At the RPA, on RPBE's structures level, the (100) orthorhombic Ag₂GaTe₃ surface (Imm2, No. 44) (sites: 1) shows a ΔE_ads of COOH at the RPA level of 0.00 eV, a ΔE_ads of HCOO at the RPA level of -0.27 eV and a RPA adsorption energy difference (COOH minus HCOO) of 0.27 eV.